{"formula": "Os2SiS3", "sg": "P-1", "xc": "r²SCAN+rVV10", "bulk modulus [GPa]": 172}
{"formula": "Ca3Zn3Al10Te20", "sg": "P1", "xc": "DFT-r2SCAN", "volume [Å³/atom]": 31.5}
{"formula": "SrFeO3", "sg": "R3m", "xc": "r²SCAN+U", "energy of formation [eV/atom]": -2.20}
{"formula": "Pb₂RbI₄Br", "sg": "No. 12", "xc": "G₀W₀@r²SCAN", "theoretical band gap by G0W0 [eV]": 3.43}